compound & case & method & remark & result \\
\hline
CH$_3$CH(CH$_3$)OH* dissociation to CH$_3$CH(CH$_2$)OH* + H* on C$_6$H$_6$/Mo(110) with 1.7 C$_6$H$_6$ species/nm² & 1.75 nm² surface supercell & harmonic transition-state theory on rev-vdW-DF2 & this method missed its lab check on clean surfaces' barriers; may be too fast, as any rise to the separated fragments isn't counted & log10(k$_1$/s⁻¹), forward step, T = 200 °C 4.0; log10(k$_1$/s⁻¹), forward step, T = 300 °C 5.4; log10(k$_1$/s⁻¹), forward step, T = 400 °C 6.5 \\
reaction Al(N(CH3)2)3* → Al(N(CH3)2)2* + N(CH3)2* on Al/Ni-terminated NiAl(110) precovered with 3.0 (Cp) per nm² & 1.64 nm² surface supercell & harmonic transition-state theory on RPBE//rev-vdW-DF2 & the layer rearranges into a higher form than its reference, and a lower one may exist; may be too fast, as any rise to the separated fragments isn't counted; the reactant is unbound in this method, so this means little & log10(k$_1$/s⁻¹), forward step, T = 200 °C -10.2; log10(k$_1$/s⁻¹), forward step, T = 300 °C -6.7; log10(k$_1$/s⁻¹), forward step, T = 400 °C -4.3 \\
reaction Rh(acac)(cod)* → Rh(acac)* + cod* on Rh(211) precovered with 5.6 Al per nm² & 1.78 nm² cell, acac: acetylacetonate, cod: 1,5-cyclooctadiene & harmonic transition-state theory on rev-vdW-DF2 & this method missed its lab check on clean surfaces' barriers; it may split as it lands; may be too fast, as any rise to the separated fragments isn't counted & log10(k$_1$/s⁻¹), forward step, T = 200 °C 4.1; log10(k$_1$/s⁻¹), forward step, T = 300 °C 5.8; log10(k$_1$/s⁻¹), forward step, T = 400 °C 7.0 \\
the reaction HCHO* → HCO* + H* on Ru(0001) precovered with 2.9 tmm per nm² & 1.02 nm² cell, tmm: trimethylenemethane & harmonic transition-state theory on r2SCAN+rVV10//rev-vdW-DF2 & the same calculation in rev-vdW-DF2 missed its lab check on clean surfaces' barriers & log10(k$_1$/s⁻¹), forward step, T = 200 °C 11.8; log10(k$_1$/s⁻¹), forward step, T = 300 °C 12.0; log10(k$_1$/s⁻¹), forward step, T = 400 °C 12.2 \\
the reaction Zr(CH3)(Cp)* → Zr(Cp)* + CH3* on Al-terminated D023-ZrAl3(110) & - & harmonic transition-state theory on RPBE//rev-vdW-DF2 & - & log10(k$_1$/s⁻¹), forward step, T = 200 °C 9.5; log10(k$_1$/s⁻¹), forward step, T = 300 °C 10.2; log10(k$_1$/s⁻¹), forward step, T = 400 °C 10.7; log10 of the reverse rate constant in s⁻¹ at 300 °C, per site at unit coverages 6.2 \\
Ir(cyclo[CCH$_2$CH$_2$CHCHCH$_2$CH$_2$CH])* → Ir* + cyclo[CCH$_2$CH$_2$CHCHCH$_2$CH$_2$CH]* on the Ir(211) surface bearing 3.7 O per nm² & 1.09 nm² surface supercell & harmonic transition-state theory on r2SCAN+rVV10//rev-vdW-DF2 & the same calculation in rev-vdW-DF2 missed its lab check on clean surfaces' barriers; no saddle, and the path may rise further & log10(k$_1$/s⁻¹), forward step, T = 200 °C -14.6; log10(k$_1$/s⁻¹), forward step, T = 300 °C -9.8; log10(k$_1$/s⁻¹), forward step, T = 400 °C -6.5; log10 of the reverse rate constant in s⁻¹ at 300 °C, per site at unit coverages -1.4 \\
the reaction Al(N(CH3)2)(iPr-amd)* → Al(iPr-amd)* + N(CH3)2* on Al/Cu-terminated η2-CuAl(001) (axes b < c < a) & iPr-amd: N,N'-diisopropylacetamidinate & harmonic transition-state theory on rev-vdW-DF2 & this method missed its lab check on barriers & log10(k$_1$/s⁻¹), forward step, T = 200 °C 3.2; log10(k$_1$/s⁻¹), forward step, T = 300 °C 5.2; log10(k$_1$/s⁻¹), forward step, T = 400 °C 6.5; log10 of the reverse rate constant in s⁻¹ at 300 °C, per site at unit coverages 8.8 \\
reaction Ni(CH2CHCH2)(Cp)* → Ni(cyclo[CCHCHCHCH])(CH2CHCH2)* + H* on Ni/Si-terminated NiSi(111) precovered with 2.6 H per nm² & 1.16 nm² surface supercell & harmonic transition-state theory on r2SCAN+rVV10//rev-vdW-DF2 & the same calculation in rev-vdW-DF2 missed its lab check on clean surfaces' barriers; the layer rearranges into a higher form than its reference, and a lower one may exist; may be too fast, as any rise to the separated fragments isn't counted & log10(k$_1$/s⁻¹), forward step, T = 200 °C 5.0; log10(k$_1$/s⁻¹), forward step, T = 300 °C 6.5; log10(k$_1$/s⁻¹), forward step, T = 400 °C 7.6 \\
PF$_2$* → PF* + F* on Pt(111) & - & harmonic transition-state theory on r2SCAN+rVV10//rev-vdW-DF2 & the same calculation in rev-vdW-DF2 missed its lab check on barriers & log10(k$_1$/s⁻¹), forward step, T = 200 °C 0.9; log10(k$_1$/s⁻¹), forward step, T = 300 °C 3.0; log10(k$_1$/s⁻¹), forward step, T = 400 °C 4.4; log10 of the reverse rate constant in s⁻¹ at 300 °C, per site at unit coverages 10.1 \\
splitting of surface-bound RuF5 into adsorbed RuF4 and one fluorine adatom on the aluminum-terminated (100) face of RuAl precovered with 14.9 hydrogen atoms per square nanometer & 1.07 nm² cell & harmonic transition-state theory on optB88-vdW//rev-vdW-DF2 & the same calculation in rev-vdW-DF2 missed its lab check on clean surfaces' barriers; the layer rearranges into a higher form than its reference, and a lower one may exist; may be too fast, as any rise to the separated fragments isn't counted & log10(k$_1$/s⁻¹), forward step, T = 200 °C 6.9; log10(k$_1$/s⁻¹), forward step, T = 300 °C 8.1; log10(k$_1$/s⁻¹), forward step, T = 400 °C 8.9 \\
the reaction Al(hfac)(CH3)* → Al(hfac)* + CH3* on Al/Cu-terminated θ-CuAl2(101) & hfac: hexafluoroacetylacetonate & harmonic transition-state theory on RPBE//rev-vdW-DF2 & - & log10(k$_1$/s⁻¹), forward step, T = 200 °C 4.1; log10(k$_1$/s⁻¹), forward step, T = 300 °C 5.6; log10(k$_1$/s⁻¹), forward step, T = 400 °C 6.6; log10 of the reverse rate constant in s⁻¹ at 300 °C, per site at unit coverages 9.2 \\
the reaction Hf(N(CH3)2)3(NH2)* → Hf(N(CH3)2)3(NH)* + H* on Hf/N-terminated HfN(100) & - & harmonic transition-state theory on optB88-vdW//rev-vdW-DF2 & the same calculation in rev-vdW-DF2 missed its lab check on barriers & log10(k$_1$/s⁻¹), forward step, T = 200 °C 1.7; log10(k$_1$/s⁻¹), forward step, T = 300 °C 3.7; log10(k$_1$/s⁻¹), forward step, T = 400 °C 5.2; log10 of the reverse rate constant in s⁻¹ at 300 °C, per site at unit coverages -3.6 \\